Calculated properties

formula	space group	case	theory	remark	result	lab value
Sr₃MnN₃	Cmcm	zinc replacing manganese, substitution level 1/4	HSE06	-	calculated largest gap near E_F 1.120 eV; calculated E_gap (HOMO-LUMO) 1.120 eV; total spin magnetic moment of the cell 3 μ_B; largest single-site spin moment (m_max) 1.873 μ_B	-
CaMg₂AsSb	P3m1	neutral calcium-on-magnesium antisite (4-fold site), supercell of 45 atoms	HSE06	-	calculated largest gap near E_F 1.591 eV; calculated E_gap (HOMO-LUMO) 1.591 eV	-
chalcopyrite CuGaS₂	-	antimony replacing sulfur, substitution level 1/16	M05	doubtful: the run may have ended in a false, metastable or unconverged electronic or spin state	calculated largest gap near E_F 0.877 eV; calculated E_gap (HOMO-LUMO) 0.000 eV; total spin magnetic moment of the cell 0.500 μ_B; largest single-site spin moment (m_max) 0.177 μ_B	undoped CuGaS2 (I-42d): band gap = 2.43 eV
orthorhombic LaInO₃	Pnma	rhodium replacing indium, substitution level 1/8	HSE06	-	calculated largest gap near E_F 3.771 eV; calculated E_gap (HOMO-LUMO) 3.771 eV	-
Hf₃TiO₈	Pm	zirconium replacing hafnium (site 3 of 3), substitution level 1/12	PBE0	-	calculated largest gap near E_F 4.740 eV; calculated E_gap (HOMO-LUMO) 4.740 eV	-
AgNCO	P2₁/m	-	HSE06+D3(BJ)	-	calculated largest gap near E_F 4.470 eV; calculated E_gap (HOMO-LUMO) 4.470 eV	-
CuPN2	I-42d	Pd substituting for Cu, 1 in 16	HSE06	-	calculated largest gap near E_F 2.245 eV; calculated E_gap (HOMO-LUMO) 2.245 eV; total spin magnetic moment of the cell 1 μ_B; largest single-site spin moment (m_max) 0.676 μ_B	-
SnGe3S2Se2	Cm	neutral Ge-on-Sn antisite (3-fold site), 32-atom cell	PBEsol0	-	calculated largest gap near E_F 1.966 eV; calculated E_gap (HOMO-LUMO) 1.966 eV	-
Sc2GeSb2Te7	P-3m1	-	MN12-SX	-	calculated largest gap near E_F 0.793 eV; calculated E_gap (HOMO-LUMO) 0.793 eV	-
MgCd₃SeTe₃	Amm2	arsenic replacing selenium, substitution level 1/4	r²SCAN	-	calculated largest gap near E_F 1.167 eV; calculated E_gap (HOMO-LUMO) 0.000 eV	-
Ca3PBr3	Pm-3m	Cu substituting for Ca, 8.33% Cu	HSE06	-	calculated largest gap near E_F 2.081 eV; calculated E_gap (HOMO-LUMO) 0.257 eV; total spin magnetic moment of the cell 1 μ_B; largest single-site spin moment (m_max) 0.429 μ_B	-
Ag2S2O7	P-1	Au substituting for Ag (5-fold site), 1 in 8	RS-DDH+SOC	-	calculated largest gap near E_F 5.175 eV; calculated E_gap (HOMO-LUMO) 5.175 eV	-
Cs₂MgFeC₆N₆	Fm3̄m	-	WC	-	calculated largest gap near E_F 4.385 eV; calculated E_gap (HOMO-LUMO) 4.385 eV	-
Sr₆SeTe₅	C2/m	bismuth replacing tellurium (site 1 of 3), substitution level 1/15	HSE06	-	calculated largest gap near E_F 1.069 eV; calculated E_gap (HOMO-LUMO) 0.676 eV; total spin magnetic moment of the cell 1 μ_B; largest single-site spin moment (m_max) 0.524 μ_B	-
GaAlN₂	P3m1	-	optB88-vdW	-	calculated largest gap near E_F 2.708 eV; calculated E_gap (HOMO-LUMO) 2.708 eV	-
Al5As3Sb2	R3m	Ge substituting for As (site 1 of 3), 1 in 21	SOGGA	-	calculated largest gap near E_F 0.574 eV; calculated E_gap (HOMO-LUMO) 0.000 eV	-